First-principles data

crystal & space group & system & theory & remark & result & expt. \\
\hline
GeMoO₅ & No. 31 & +3% uniaxial strain along [010] & DFT-LDA & - & density of states N(E) averaged over approximately EF ± 0.4 eV 0.208 states/eV per atom & - \\
WMo3C4 & P63/mmc & +2.4% biaxial strain in the (0001) plane & DFT (r2SCAN) & - & density of states N(E) averaged over approximately EF ± 0.4 eV 0.377 states/eV per atom; energy relative to the unstrained structure 23.99 meV atom⁻¹; average of the two in-plane principal stresses (tension taken as positive) 14.69 GPa & - \\
rhombohedral Sb & - & - & WC & doubtful & density of states N(E) averaged over approximately EF ± 0.4 eV 0.164 states/eV per atom & - \\
Mg2HgZnO4 & P4mm & P4mm order with 29% unlike pairs & DFT (PBE) & doubtful & density of states N(E) averaged over approximately EF ± 0.4 eV 0.058 states/eV per atom & - \\
NbSSe & No. 187 & +3% uniaxial strain along [0001] & DFT (PBEsol) & doubtful & density of states N(E) averaged over approximately EF ± 0.4 eV 0.695 states/eV per atom & - \\
ZrSi₅C₅Sn & No. 143 & - & DFT-LDA & - & density of states N(E) averaged over approximately EF ± 0.4 eV 0.243 states/eV per atom & - \\
Zr8Mo4CN3 & P-3m1 & at 8 GPa & WC & - & density of states N(E) averaged over approximately EF ± 0.4 eV 0.907 states/eV per atom & - \\
NbIrSi & No. 62 & - & DFT (PBE) & - & density of states N(E) averaged over approximately EF ± 0.4 eV 0.390 states/eV per atom & - \\
Ca₃Cd₈ & No. 229 & - & DFT (PBEsol) & doubtful & density of states N(E) averaged over approximately EF ± 0.4 eV 0.464 states/eV per atom & - \\
W₃Ru₂Si₁₀ & No. 12 & - & revTPSS & - & density of states N(E) averaged over approximately EF ± 0.4 eV 0.193 states/eV per atom & - \\
ZrTaNbN₃ & No. 15 & - & DFT-LDA & doubtful: the cells may differ in a second way, such as a distortion that only some of them made, so their differences needn't come from the stated change & density of states N(E) averaged over approximately EF ± 0.4 eV 0.332 states/eV per atom; energy relative to the Imm2 ordering -11.36 meV atom⁻¹ & - \\
TiMoS5 & Pmn21 & at 2 GPa & DFT (PBEsol) & - & density of states N(E) averaged over approximately EF ± 0.4 eV 0.577 states/eV per atom & - \\
Co3NiSi8 & C2/m & +2% uniaxial strain along [100], other dimensions held & DFT (PBE) & - & density of states N(E) averaged over approximately EF ± 0.4 eV 0.288 states/eV per atom; energy relative to the unstrained structure 4.589 meV atom⁻¹; uniaxial stress (+ tensile, − compressive) 5.705 GPa & - \\
Zr₃TiN₄ & No. 139 & - & DFT (r2SCAN) & - & density of states N(E) averaged over approximately EF ± 0.4 eV 0.390 states/eV per atom; energy relative to the P4/mmm ordering 3.024 meV atom⁻¹ & - \\
Cu₃S₂Se & No. 187 & +1.2% uniaxial strain along [0001] & DFT (PBEsol) & - & density of states N(E) averaged over approximately EF ± 0.4 eV 0.303 states/eV per atom; energy relative to the unstrained structure 0.734 meV atom⁻¹ & - \\
Si₆CGe₅ & No. 156 & at 4 GPa & GFN1-xTB (tight binding) & - & density of states N(E) averaged over approximately EF ± 0.4 eV 0.096 states/eV per atom & - \\
AuTaO₄ & No. 13 & - & DFT (PBE) & - & density of states N(E) averaged over approximately EF ± 0.4 eV 0.357 states/eV per atom & - \\
V2MoS6 & P42/mnm & at 5 GPa & DFT (PBEsol) & - & density of states N(E) averaged over approximately EF ± 0.4 eV 0.643 states/eV per atom & - \\
SnGeSi & No. 25 & -1.5% uniaxial strain along [001] & RPBE & - & density of states N(E) averaged over approximately EF ± 0.4 eV 0.089 states/eV per atom & - \\
Hf₂CN & No. 74 & - & DFT-LDA & - & density of states N(E) averaged over approximately EF ± 0.4 eV 0.215 states/eV per atom & - \\
La₃Ni₄Si₄ & No. 71 & -0.5% biaxial strain in the (001) plane & DFT (PBEsol) & - & density of states N(E) averaged over approximately EF ± 0.4 eV 0.795 states/eV per atom; energy relative to the unstrained structure 0.508 meV atom⁻¹; average of the two in-plane principal stresses (tension taken as positive) -0.743 GPa & - \\
Ge₉Si₂C₅ & No. 6 & at 12 GPa & DFT (PBEsol) & - & density of states N(E) averaged over approximately EF ± 0.4 eV 0.265 states/eV per atom & - \\
Mo₉PtNiCu & No. 99 & +0.8% biaxial strain in the (001) plane & DFT (PBEsol) & - & density of states N(E) averaged over approximately EF ± 0.4 eV 0.772 states/eV per atom; energy relative to the unstrained structure 1.317 meV atom⁻¹; average of the two in-plane principal stresses (tension taken as positive) 1.483 GPa & - \\
eta-Fe₅Si₃ & - & - & DFT-LDA & - & density of states N(E) averaged over approximately EF ± 0.4 eV 0.844 states/eV per atom; spin polarization near EF -47.05 %; maximum site-projected spin moment 1.854 μB & ordered moment 1.55 μB (D8_8 (Mn5Si3 type), for Fe, 0 K, 6g site) \\
Zr₁₀AlGaSb₆ & No. 162 & - & DFT (PBEsol) & - & density of states N(E) averaged over approximately EF ± 0.4 eV 0.481 states/eV per atom & - \\
AlTa₅C₆ & No. 164 & - & DFT (r2SCAN) & - & density of states N(E) averaged over approximately EF ± 0.4 eV 0.262 states/eV per atom & - \\
SbVSe₂Te₂ & No. 10 & +1% biaxial strain in the (100) plane & DFT (PBEsol) & - & density of states N(E) averaged over approximately EF ± 0.4 eV 0.490 states/eV per atom; maximum site-projected spin moment 1.099 μB; average of the two in-plane principal stresses (tension taken as positive) 0.875 GPa & - \\
La3Pt3Bi4 & I-43d & - & optB88-vdW & - & density of states N(E) averaged over approximately EF ± 0.4 eV 0.797 states/eV per atom & - \\
TiVCo₂Si₂ & No. 31 & +1.5% biaxial strain in the (001) plane, other dimensions held & DFT (r2SCAN) & - & density of states N(E) averaged over approximately EF ± 0.4 eV 0.722 states/eV per atom; energy relative to the unstrained structure 7.985 meV atom⁻¹; average of the two in-plane principal stresses (tension taken as positive) 6.669 GPa & - \\
TiMo3Te8 & Imm2 & - & revTPSS & - & density of states N(E) averaged over approximately EF ± 0.4 eV 0.427 states/eV per atom & - \\
Ru3NiSi8 & Cmmm & - & DFT-LDA & - & density of states N(E) averaged over approximately EF ± 0.4 eV 0.451 states/eV per atom & - \\
WTaS4 & P-3m1 & - & PBE+D3(BJ) & - & density of states N(E) averaged over approximately EF ± 0.4 eV 0.316 states/eV per atom & - \\